When the recoil ejection of MoCl from the surface of monolayer MoS2 with an areal density of 1.4 nm⁻² of Cl substituted on the S sublattice (kick along the outward normal to the group MoCl as a whole with ligands that it shared with its neighbours, which has 5 Mo-S and 2 Cl-Mo bonds to the surface and whose Mo lies 1.77 Å below the highest atom, 1.40 nm² cell at 0 K, one trajectory after a recoil of 15.32 eV) is calculated with r2SCAN molecular dynamics, the net spin moment inside the atomic spheres of the MoCl at 119.5 fs is 2.80 μB, the net spin moment inside the atomic spheres of the MoCl at 145.48 fs is 3.61 μB, the net spin moment inside the atomic spheres of the MoCl at 170.59 fs is 3.79 μB, the net spin moment inside the atomic spheres of the MoCl at 203.83 fs is 3.82 μB, the net spin moment inside the atomic spheres of the MoCl at 242.3 fs is 4.02 μB and the net spin moment inside the atomic spheres of the MoCl at 289.01 fs is 3.84 μB.